Simulation summary

Calculations on a Ta atom (bonded to 6 N at 2.13 to 2.47 Å; 2.1 Å into the electrode from the electrode's outer plane) in a stack of monoclinic HfO2(001) between TaN(001) electrodes with r2SCAN ΔSCF (remark: atoms' shifts narrowly missed their lab check; one small model of the interface; the stack has a lower, rebuilt form) yield a Ta 4f binding energy relative to gas-phase TaF₅ (solid referenced to the Fermi level, gas to the vacuum level) of -12.14 eV and a relative Ta 4f binding energy (mean line inside the electrode set to zero) of -0.19 eV. With PBEsol ΔSCF on r2SCAN geometries, we obtain for a Ta atom (bonded to 1 O at 1.81 Å and 4 N at 2.10 to 2.25 Å; 0.5 Å outside the electrode's outer plane) in a stack of amorphous Al₂O₃ layer between (001)-oriented TaN electrodes with an additional 4.8 oxygen atoms per square nanometre (remark: atoms' shifts narrowly missed their lab check; one small model of the interface; the stack has a lower, rebuilt form) a Ta 4f binding energy relative to gas-phase TaF₅ (solid referenced to the Fermi level, gas to the vacuum level) of -10.29 eV, a relative Ta 4f binding energy (mean line inside the electrode set to zero) of 0.99 eV, a Ta 4f XPS shift (initial-state part, referenced to the average peak position inside the electrode) of 0.83 eV and a Ta 4f BE shift due to final-state effects, relative to the mean BE inside the electrode of 0.16 eV.